DFT results

slab model of the orthorhombic Pca21 ZrO2 (010) surface (free-standing, 8 cation layers), polar c axis, coverage of 2 H2O per 27 Å² on each face; r²SCAN+rVV10 (remark: not checked against measurements); E_rel w.r.t. monoclinic P21/c bulk and H2O(g) at 0 K 8.5 meV per cation; energy of the uncleaved crystal above the bulk monoclinic phase (space group P21/c) 34.8 meV per cation
slab model of the orthorhombic Pca21 HfO2 (010) surface (free-standing, 4 cation layers), polar c axis, coverage of 2 H2O per 26 Å² on each face; one-shot HSE06 on r²SCAN+rVV10 orbitals and geometries (remark: not checked against measurements); E_rel w.r.t. monoclinic P21/c bulk and H2O(g) at 0 K 43.1 meV per cation; energy of the uncleaved crystal above the bulk monoclinic phase (space group P21/c) 71.9 meV per cation
t-Hf0.5Zr0.5O2 (001) slab in vacuum (P42/nmc, 4 cation layers), indexed with a = 3.6 Å, b = 3.6 Å, c = 5.2 Å, alternating Hf/Zr layers, coverage of 2 H2O per 26 Å² surface cell on each side; PBEsol on r²SCAN+rVV10 geometries (remark: not checked against measurements; it may have no barrier to the lower form; only metastable); E_rel w.r.t. monoclinic P21/c bulk and H2O(g) at 0 K 54.2 meV per cation